Pd3RhCo6 in Amm2; BEEF-vdW (remark: doubtful: it includes the strain energy of another functional's geometry); energy of mixing from Rh2Co3 and Pd2Co3 in the I4/mmm structure: 12.55 meV/atom
PdRh3Co6 in Amm2; r²SCAN (remark: doubtful: it includes the strain energy of another functional's geometry); energy of mixing from Rh2Co3 and Pd2Co3 in the I4/mmm structure: 11.41 meV/atom